DFT results

Q: What does DFT-PBEsol give for titanium on a lattice site (Ti_Ir) in iridium (remark: this method missed its lab check)?
A: The relaxation volume is 0.2 Å³, the formation energy sensitivity to equibiaxial tensile strain in the (111) plane, ∂E_form/∂ε is -9 meV/% and the strain derivative of the defect formation energy under uniaxial tension along [100] is -2 meV/%.

Q: What does DFT (r2SCAN) give for a vacant zirconium site at a basal (0001) fault of type I2 in hexagonal zirconium (P63/mmc, No. 194)?
A: The relaxation volume far from the fault is -9.7 Å³.

Task: estimate the DFT (r2SCAN) result for rhodium on a lattice site (Rh_Ru) in hexagonal ruthenium metal (P63/mmc, No. 194).
Answer: Ω_rel (supercell size: 216 sites) 0.2 Å³, d_min(defect–Ru) 2.65 Å and net atomic charge of the Rh defect atom from Bader analysis -0.23 e

Task: estimate the hybrid DFT (HSE06) result for Ru on In's site in bixbyite In2O3 (Ia-3) (in its lowest form at each charge) (remark: not checked against measurements).
Answer: relaxation volume ΔV_rel of the +2 charge state, Fermi energy at the valence band edge -4.4 Å³ and defect relaxation volume in charge state +2 at E_F = E_CBM 7.5 Å³